We ran ωB97M-V/SMD//B3LYP-D4 on aqueous-phase oxidation of SiHF₂-H at the Si-H bond by the HO₂⁻ anion (3 extra explicit H2O, [etchant] = 1 M, multistep oxidation pathway) (remark: this method missed its lab check; probably too high, as this functional overestimates saddles with a long O-O bond) and found that its electronic energy of the fifth transition state relative to the separated reactants (H-O forms, Si-H breaks, O-O breaks and H transfer) is -25.5 kJ/mol.

We ran ωB97M-V/SMD//B3LYP-D4 on H₃PO₄-mediated Si–N bond hydrolysis in Si(NH₂)₃–NHSi(CH₃)₃ (SiCN cluster model) in water (3 additional explicit water molecules, 1 M etchant, associative mechanism) (remark: this method missed its lab check; the vibrations don't confirm a saddle) and found that its electronic energy of the fifth transition state relative to the separated reactants (H transfer) is -109.0 kJ/mol.